{"formula": "Li3Cu4NbO8", "sg": "C2/m, no. 12", "case": "uniaxial strain ε = +1.2% along [001]", "xc": "GGA-PBEsol", "net magnetic moment μ [μB/atom]": 0.12}
{"formula": "CoRhAs", "sg": "P-62m, no. 189", "xc": "GGA-PBEsol", "net magnetic moment μ [μB/atom]": 0.38}
{"formula": "Ti2YScO6", "sg": "P3m1, no. 156", "case": "at p = 1.5 GPa", "xc": "SCAN", "net magnetic moment μ [μB/atom]": 0.20}
{"formula": "Sr3Fe2O5Br2", "sg": "I4/mmm, no. 139", "xc": "GGA-PBE", "net magnetic moment μ [μB/atom]": 0.69}